Simulation summary

r2SCAN+D4 gives orthorhombic BiBr₃ (No. 63) a mass density of 6.19 g/cm^3 and a ΔE vs. competing phases of 38 meV per atom. Experiment gives BiBr3 (P21/c) a density of 5.6 g/cm³ (printed as specific gravity). r2SCAN+rVV10, from the Fermi surface predicts that Pt3Pb2Se2 (Cmcm) has an average plasma frequency ωp of 2.36 eV. HSE06 gives tetragonal Ba₂PdPtH₆ (No. 139) a magnetic moment per atom of 0.00 Bohr magnetons per atom. PBEsol predicts that LiMg2Pt2Ge2 (P-4m2) has a magnetic moment per atom of 0.00 Bohr magnetons per atom. r²SCAN gives orthorhombic Cs₂PbF₄ (No. 60) a magnetic moment per atom of 0.00 Bohr magnetons per atom. r2SCAN+rVV10 predicts that rhombohedral BaC₂O₂N₂ (No. 148) has a mean refractive index change per unit pressure of 13.33 10⁻³ per GPa, a max. AOFM for longitudinal acoustic waves of 10.71 10⁻¹⁵ s³/kg and a Brillouin figure (n⁷p²/ρv)_max of 306.7 10⁻⁹ m² s/kg. r²SCAN predicts that cubic TiNb₂Mo (No. 216) has an E_form of 0.00 eV per atom. the learned potential PET-MAD, at its own relaxed structure and not DFT's predicts that orthorhombic LuScIr (No. 62) has an equilibrium volume predicted by a machine-learned interatomic potential of 20.77 Å^3/atom, an E_form (relaxed and evaluated with an ML potential) of -0.875 eV per atom and an energy above the hull after geometry optimization with a machine-learning force field alone of -25 meV per atom. a learned potential, quasi-harmonic to first order, on a structure that the potential relaxed and DFT didn't predicts that hexagonal Yb₂Pb (No. 194) has an average linear thermal expansion coefficient at 300 K (machine-learning potential) of 22.9 ppm/°C, a thermodynamic Grüneisen parameter at 300 K computed with a machine-learned interatomic potential of 1.88, a constant-volume temperature derivative of pressure at 300 K from a machine-learned force field of 2.61 MPa/K, an αa(300 K) from a machine-learned interatomic potential of 15.3 ppm/°C, an αb (300 K, MLIP) of 15.3 ppm/°C and a linear thermal expansion coefficient αc at 300 K calculated with a machine learning interatomic potential of 38.1 ppm/°C. Boltzmann equation in PET-MAD, on a structure that the potential relaxed and DFT didn't predicts that BiInO4 (Cmmm) (temperature: 300) has a directionally averaged lattice contribution to the thermal conductivity at 300 K (MLFF + BTE) of 18.68 W/(m·K), a largest eigenvalue of the κl tensor at 300 K (MLIP + BTE) of 26.09 W/(m·K), a MLIP-BTE phonon thermal conductivity at 300 K, minimised over all directions of 11.68 W/(m·K), a κph anisotropy ratio (max/min, 300 K, MLFF + BTE) of 2.23, an average isotopically pure lattice thermal conductivity at 300 K (BTE, machine-learning potential) of 18.70 W/(m·K) and a mean frequency-normalised phonon linewidth at 300 K from MLIP-based Boltzmann transport of 1.2 %. r²SCAN predicts that orthorhombic ZnAl₂SiP₄ (No. 17) has an electronic contribution to the dielectric constant of 8.28. r2SCAN+rVV10 gives CsAuSe (Cmcm) (gap: own, wavelength: 589, thickness: 500) a calculated optical absorption edge minus bandgap of 0.36 eV, a calculated Kane parameter Ep for the transition across the lowest direct bandgap of 1.38 eV, a difference in optical absorption threshold between polarizations of 0.41 eV, an absorption coefficient at 589 nm of 0.00 per μm, a theoretical maximum solar cell efficiency for a film 500 nm thick of 12.0 % and a refractive index at a wavelength of 589 nm of 2.48. r²SCAN gives SrPt2Al2 (I4/mmm) a ⟨σ_abs⟩/V over the 700–1350 nm band for a small sphere in H₂O of 4.1 μm² per μm³ and a ⟨σ_abs⟩/V over the 400–700 nm band for a small sphere in H₂O of 30.8 μm² per μm³. r²SCAN predicts that RhSbTe (P213) has a magnetic moment per atom of 0.00 Bohr magnetons per atom. HSE06 with spin-orbit coupling gives orthorhombic NaTlPtSe₂ (No. 36) a conduction-band-edge spin splitting calculated with HSE06 of 456 meV, an Eg (HSE06+SOC) of 0.51 eV, a fraction of the valence-band-edge spin texture along a single axis (HSE06) of 92 %, a VB-edge spin splitting Δv from HSE06 of 61 meV, a linear-in-k spin-splitting parameter of the valence band edge from HSE06 of 0.54 eV Å and an Eg^dir − Eg (HSE06+SOC) of 0.70 eV. r2SCAN+rVV10 predicts that rhombohedral Rb₂BiSbTe₄ (No. 166) has a lowest zone-centre optical mode frequency of 25 1/cm and a maximum zone-center phonon frequency with LO-TO splitting of 160 1/cm. r²SCAN gives trigonal Al₅Si₅C₅N₄ (No. 156) a magnetic moment per atom of 0.00 Bohr magnetons per atom. vdW-DF3-opt2 predicts that hexagonal KTa₃S₆ (No. 189) has a calculated energy gap of 0.00 eV. rev-vdW-DF2 gives tetragonal SrI₂F (No. 129) an E_form of -2.16 eV per atom. r²SCAN predicts that cubic BaPb₃ (No. 221) has a volume per atom of 33.4 Å^3/atom. r²SCAN gives monoclinic SrCdZnP₂ (No. 11) a conduction-band density of states effective mass of 0.50 m_0, a smallest principal value of the conduction-band effective mass tensor of 0.14 m_0, a m*e along the heaviest axis of 2.69 m_0, a CB to CB+1 separation ΔE at the CBM k-point of 0.54 eV, a hole density-of-states effective mass of 0.51 m_0 and a hole effective mass in the lightest direction of 0.25 m_0. r2SCAN+rVV10 predicts that monoclinic Rb₂BrF₃ (No. 12) has a mean refractive index change per unit pressure of 26.21 10⁻³ per GPa, a maximum stress-optic constant C of 30.8 per TPa and a max. AOFM for longitudinal acoustic waves of 34.75 10⁻¹⁵ s³/kg. r²SCAN predicts that monoclinic Sr₂SnB₆S₁₂ (No. 9) has a ΔE vs. competing phases of 24 meV per atom. r²SCAN predicts that cubic LiBiSe₂ (No. 227) has an electronic contribution to the dielectric constant of 10.47, a lowest zone-centre optical mode frequency of 38 1/cm, a maximum zone-center phonon frequency with LO-TO splitting of 255 1/cm and an average frequency of the IR-active modes of 58 1/cm.